{"formula": "monoclinic zirconia", "sg": "P2_1/c", "case": "antimony dopant on a zirconium site, q = -1", "xc": "DFT-r2SCAN", "q_Bader(Zr) averaged over 2 atoms 3.5 Å from the defect center [e]": 2.66, "q_Bader(Zr) averaged over 2 atoms 3.6 Å from the defect center [e]": 2.66, "Bader charge of one O atom 3.6 Å from the defect center [e]": -1.31, "Bader charge of one O atom 3.7 Å from the defect center [e]": -1.31, "Bader charge of one Zr atom 3.7 Å from the defect center [e]": 2.65, "q_Bader(Zr) averaged over 2 atoms 4.1 Å from the defect center [e]": 2.66}